Compound	Case	Theory	Remark	Result
the gas-phase reaction CH2F2 → CHF2 + H	-	ωB97M-V//PBE0-D3(BJ)	-	bond dissociation enthalpy (BDE) at 298 K 422.7 kJ mol⁻¹; Gibbs free energy change of the reaction at 298 K and 1 bar 386 kJ mol⁻¹; Gibbs free energy change of the reaction at 500 K and 1 bar 360 kJ mol⁻¹; Gibbs free energy change of the reaction at 700 K and 1 bar 332 kJ mol⁻¹
gas-phase reaction LaCp3(OH2) → LaCp3 + H2O	-	CCSD(T)//PBE0-D3(BJ)	not checked against measurements	bond dissociation enthalpy (BDE) at 298 K 54.9 kJ mol⁻¹
gas-phase reaction BMe2(NC4H8) → BMe2 + NC4H8	NC4H8: pyrrolidino	CCSD(T)//PBE0-D3(BJ)	not checked against measurements	bond dissociation enthalpy (BDE) at 298 K 520.4 kJ mol⁻¹
gas-phase reaction Hf(MeCp)Me3 → Hf(MeCp)Me2 + Me	-	ωB97M-V//PBE0-D3(BJ)	not checked against measurements	bond dissociation enthalpy (BDE) at 298 K 332.5 kJ mol⁻¹; Gibbs free energy change of the reaction at 298 K and 1 bar 283 kJ mol⁻¹; Gibbs free energy change of the reaction at 500 K and 1 bar 250 kJ mol⁻¹; Gibbs free energy change of the reaction at 700 K and 1 bar 218 kJ mol⁻¹
the gas-phase reaction Fe(CO)4 → Fe(CO)3 + CO	-	ωB97M-V//PBE0-D3(BJ)	this method missed its lab check; unsure, as CCSD(T) disagrees; a ground state's spin is unsure	bond dissociation enthalpy (BDE) at 298 K 123.8 kJ mol⁻¹; Gibbs free energy change of the reaction at 298 K and 1 bar 77 kJ mol⁻¹; Gibbs free energy change of the reaction at 500 K and 1 bar 44 kJ mol⁻¹; Gibbs free energy change of the reaction at 700 K and 1 bar 12 kJ mol⁻¹
gas-phase reaction AlH(NMe2)2 → AlH(NMe2) + NMe2	-	ωB97M(2)//PBE0-D3(BJ)	not checked against measurements	bond dissociation enthalpy (BDE) at 298 K 387.5 kJ mol⁻¹
gas-phase reaction Si(nPr)(NMe2)3 → Si(NMe2)3 + nPr	-	ωB97M-V//PBE0-D3(BJ)	-	bond dissociation enthalpy (BDE) at 298 K 381.8 kJ mol⁻¹; Gibbs free energy change of the reaction at 298 K and 1 bar 317 kJ mol⁻¹; Gibbs free energy change of the reaction at 500 K and 1 bar 272 kJ mol⁻¹; Gibbs free energy change of the reaction at 700 K and 1 bar 228 kJ mol⁻¹
the gas-phase reaction SnMe3(NMe2) → SnMe3 + NMe2	-	PBE0-D3(BJ)	not checked against measurements	bond dissociation enthalpy (BDE) at 298 K 251.1 kJ mol⁻¹; reaction entropy at 298 K and 1 bar 180 J/(mol K)
gas-phase reaction NbH5 → NbH4 + H	-	r2SCAN-D4//PBE0-D3(BJ)	not checked against measurements	bond dissociation enthalpy (BDE) at 298 K 235.0 kJ mol⁻¹
gas-phase reaction Sr(OtBu)2 → Sr(OtBu) + OtBu	-	CCSD(T)//PBE0-D3(BJ)	not checked against measurements	bond dissociation enthalpy (BDE) at 298 K 395.0 kJ mol⁻¹
gas-phase reaction Lu(NEt2)3 → Lu(NEt2)2 + NEt2	-	PBE0-D3(BJ)	not checked against measurements	bond dissociation enthalpy (BDE) at 298 K 338.8 kJ mol⁻¹; reaction entropy at 298 K and 1 bar 205 J/(mol K)
the gas-phase reaction W(CO)5(PMe3) → W(CO)5 + PMe3	-	CCSD(T)//PBE0-D3(BJ)	-	bond dissociation enthalpy (BDE) at 298 K 221.4 kJ mol⁻¹
gas-phase reaction InH2(SH) → InH2 + SH	-	ωB97M-V//PBE0-D3(BJ)	not checked against measurements	bond dissociation enthalpy (BDE) at 298 K 333.1 kJ mol⁻¹; Gibbs free energy change of the reaction at 298 K and 1 bar 292 kJ mol⁻¹; Gibbs free energy change of the reaction at 500 K and 1 bar 263 kJ mol⁻¹; Gibbs free energy change of the reaction at 700 K and 1 bar 236 kJ mol⁻¹
gas-phase reaction Ru(PF3)4 → Ru(PF3)3 + PF3	-	ωB97M-V//PBE0-D3(BJ)	this method missed its lab check; a ground state's spin is unsure	bond dissociation enthalpy (BDE) at 298 K 174.9 kJ mol⁻¹; Gibbs free energy change of the reaction at 298 K and 1 bar 122 kJ mol⁻¹; Gibbs free energy change of the reaction at 500 K and 1 bar 84 kJ mol⁻¹; Gibbs free energy change of the reaction at 700 K and 1 bar 46 kJ mol⁻¹
the gas-phase reaction YCp3(PMe3) → YCp3 + PMe3	-	PBE0-D3(BJ)	not checked against measurements	bond dissociation enthalpy (BDE) at 298 K 91.7 kJ mol⁻¹; reaction entropy at 298 K and 1 bar 171 J/(mol K)
gas-phase reaction SiCpH3 → SiH3 + Cp	-	CCSD(T)//PBE0-D3(BJ)	not checked against measurements	bond dissociation enthalpy (BDE) at 298 K 297.5 kJ mol⁻¹
gas-phase reaction GaMe3(NMe3) → GaMe3 + NMe3	-	r2SCAN-D4//PBE0-D3(BJ)	this method missed its lab check	bond dissociation enthalpy (BDE) at 298 K 85.5 kJ mol⁻¹
gas-phase reaction Zn(CH2tBu)Cl → ZnCl + CH2tBu	-	PBE0-D3(BJ)	the same calculation in ωB97M-V missed its lab check	bond dissociation enthalpy (BDE) at 298 K 288.9 kJ mol⁻¹; reaction entropy at 298 K and 1 bar 178 J/(mol K)
gas-phase reaction Ge(nPr)Cl3 → GeCl3 + nPr	-	ωB97M(2)//PBE0-D3(BJ)	-	bond dissociation enthalpy (BDE) at 298 K 332.2 kJ mol⁻¹
gas-phase reaction Co(MeCp)(CO)2 → Co(MeCp)(CO) + CO	-	CCSD(T)//PBE0-D3(BJ)	a large T1 diagnostic	bond dissociation enthalpy (BDE) at 298 K 181.8 kJ mol⁻¹
the gas-phase reaction InF2Cl → InF2 + Cl	-	ωB97M-V//PBE0-D3(BJ)	not checked against measurements	bond dissociation enthalpy (BDE) at 298 K 354.7 kJ mol⁻¹; Gibbs free energy change of the reaction at 298 K and 1 bar 316 kJ mol⁻¹; Gibbs free energy change of the reaction at 500 K and 1 bar 290 kJ mol⁻¹; Gibbs free energy change of the reaction at 700 K and 1 bar 263 kJ mol⁻¹
gas-phase reaction In(triaz) → In + triaz	triaz: 1,3-diisopropyltriazenido	ωB97M(2)//PBE0-D3(BJ)	not checked against measurements; spin-orbit coupling is treated only roughly	bond dissociation enthalpy (BDE) at 298 K 308.2 kJ mol⁻¹
gas-phase reaction TiF3Cl → TiF2Cl + F	-	CCSD(T)//PBE0-D3(BJ)	-	bond dissociation enthalpy (BDE) at 298 K 541.1 kJ mol⁻¹
gas-phase reaction ScCl2(OH) → ScCl2 + OH	-	ωB97M(2)//PBE0-D3(BJ)	not checked against measurements	bond dissociation enthalpy (BDE) at 298 K 536.7 kJ mol⁻¹
gas-phase reaction MoFCl4 → MoFCl3 + Cl	-	CCSD(T)//PBE0-D3(BJ)	-	bond dissociation enthalpy (BDE) at 298 K 196.2 kJ mol⁻¹
gas-phase reaction CaEt2 → CaEt + Et	-	r2SCAN-D4//PBE0-D3(BJ)	not checked against measurements	bond dissociation enthalpy (BDE) at 298 K 167.6 kJ mol⁻¹
gas-phase reaction Te(CF3)Cl → TeCl + CF3	-	r2SCAN-D4//PBE0-D3(BJ)	spin-orbit coupling is treated only roughly	bond dissociation enthalpy (BDE) at 298 K 185.9 kJ mol⁻¹
gas-phase reaction Sn(EtCp)2 → Sn(EtCp) + EtCp	-	CCSD(T)//PBE0-D3(BJ)	not checked against measurements	bond dissociation enthalpy (BDE) at 298 K 273.4 kJ mol⁻¹
gas-phase reaction Sn(tBu)4 → Sn(tBu)3 + tBu	-	r2SCAN-D4//PBE0-D3(BJ)	-	bond dissociation enthalpy (BDE) at 298 K 201.1 kJ mol⁻¹
gas-phase reaction WOCl4(SMe2) → WOCl4 + Me2S	-	ωB97M-V//PBE0-D3(BJ)	this method missed its lab check	bond dissociation enthalpy (BDE) at 298 K 70.7 kJ mol⁻¹; Gibbs free energy change of the reaction at 298 K and 1 bar 23 kJ mol⁻¹; Gibbs free energy change of the reaction at 500 K and 1 bar -11 kJ mol⁻¹; Gibbs free energy change of the reaction at 700 K and 1 bar -43 kJ mol⁻¹
gas-phase reaction Zr(MeCp)(OMe)3 → Zr(MeCp)(OMe)2 + OMe	-	PBE0-D3(BJ)	not checked against measurements	bond dissociation enthalpy (BDE) at 298 K 422.3 kJ mol⁻¹; reaction entropy at 298 K and 1 bar 180 J/(mol K)
gas-phase reaction SnMe3(Me-amd) → SnMe3 + Me-amd	Me-amd: N,N'-dimethylacetamidinato	CCSD(T)//PBE0-D3(BJ)	not checked against measurements; the program warned about an electronic state	bond dissociation enthalpy (BDE) at 298 K 328.9 kJ mol⁻¹